When α-zirconium monosilicide(1 0 0) in Pnma (t_film = 3.5 Å) is calculated with PBE, the density of states within about 0.2 eV of the Fermi energy is 0.882 states/eV per atom.

When the (10-10) surface of LiGaS2 in P-3m1 (15.3 Å film) is calculated with HSE06@PBE, the calculated band gap is 2.27 eV. In the lab, bulk LiGaS2 (Pna21) shows a band gap of 4.15 eV.